compound & case & theory & remark & shortest bond length Si-Ti [Å] & longest bond length Si-Ti [Å] & shortest bond length Si-Si [Å] & longest bond length Si-Si [Å] & bond length Si-Ga (to the adsorbate) [Å] \\
\hline
clean C54-TiSi₂(001) & surface Si atom (bonded to 4 Ti and 3 Si, and to Ga of the adsorbate; level with the adsorbate-free surface's top heavy atom) beside reacted GaMe3 (split into C2H6Ga (on Si and Ti) and CH3 (on Si and Ti)), adsorption density 0.64 nm⁻² & r2SCAN+rVV10 & the thin slab distorts; the surface is metastable, as it has a lower form; other products may be lower & 2.54 & 2.90 & 2.57 & 2.61 & 2.42 \\